Relaxed structures from a DFT study of the reaction IrF6* → IrF5* + F* on Al/Ir-terminated IrAl(110) precovered with 3.9 C2H5 per nm²

They can include metastable forms and reference structures, such as a clean host or a free molecule. Learned potentials proposed many of the starting structures, and made any amorphous part.

A slab (Al32C8H20Ir32), relaxed in rev-vdW-DF2 with the first 32 atoms held:
92
Lattice="10.4141 0 0 -3.4714 9.8185 0 0 0 25" pbc="T T F"
Ir 0.868 1.227 6
Al 3.471 1.227 6
Ir 6.075 1.227 6
Al 8.678 1.227 6
Al 0 3.682 6
Ir 2.603 3.682 6
Al 5.207 3.682 6
Ir 7.81 3.682 6
Ir -0.868 6.136 6
Al 1.736 6.136 6
Ir 4.339 6.136 6
Al 6.943 6.136 6
Al -1.736 8.591 6
Ir 0.868 8.591 6
Al 3.471 8.591 6
Ir 6.075 8.591 6
Al 0 0 8.126
Ir 2.603 0 8.126
Al 5.207 0 8.126
Ir 7.81 0 8.126
Ir -0.868 2.455 8.126
Al 1.736 2.455 8.126
Ir 4.339 2.455 8.126
Al 6.943 2.455 8.126
Al -1.736 4.909 8.126
Ir 0.868 4.909 8.126
Al 3.471 4.909 8.126
Ir 6.075 4.909 8.126
Ir -2.603 7.364 8.126
Al 0 7.364 8.126
Ir 2.603 7.364 8.126
Al 5.207 7.364 8.126
Ir 0.843 1.245 10.203
Ir 6.045 1.247 10.203
Ir 2.598 3.684 10.223
Ir 7.845 3.665 10.198
Ir -0.838 6.115 10.205
Ir 4.314 6.155 10.201
Ir 0.897 8.566 10.201
Ir 6.07 8.595 10.19
Al 3.462 1.227 10.305
Al 8.673 1.226 10.274
Al 0.006 3.676 10.349
Al 5.204 3.693 10.3
Al 6.953 6.139 10.252
Al -1.73 8.585 10.258
Al 3.468 8.592 10.278
Al 1.739 6.128 10.35
Ir 6.105 4.959 12.256
Ir -2.576 7.346 12.27
Ir -0.893 9.787 12.27
Ir 4.331 9.813 12.253
Al 5.178 0.006 12.421
Al 1.724 2.43 12.45
Ir 9.477 2.372 12.435
Ir 4.345 2.467 12.447
Al 6.919 2.487 12.411
Al 3.484 4.919 12.444
Ir 2.64 7.422 12.439
Al -1.723 4.899 12.469
Ir 0.89 4.877 12.457
Al 0.008 7.355 12.467
Al 5.243 7.371 12.462
Al -3.454 9.775 12.461
C 9.432 2.023 14.589
C 4.377 2.42 14.633
C 0.46 5.153 14.578
C 2.912 7.473 14.605
H 8.103 0.271 14.679
H -0.597 4.928 14.808
H 0.581 6.214 14.844
H -0.053 1.509 14.889
H 4.878 1.49 14.937
H 3.966 7.681 14.854
H 3.337 2.299 14.965
H -0.939 3.018 15.049
H 2.714 6.455 14.959
H 7.305 1.811 15.086
H 6.083 3.724 15.105
H 2.308 9.502 15.146
C 8.251 1.254 15.178
H 4.535 4.553 15.16
H 0.97 8.34 15.196
H 1.24 3.238 15.305
C 5.024 3.588 15.373
H 2.413 4.559 15.368
C 2.048 8.459 15.389
C 1.349 4.315 15.492
H 8.405 1.047 16.255
H 4.969 3.425 16.466
H 2.206 8.335 16.477
H 1.092 4.493 16.553
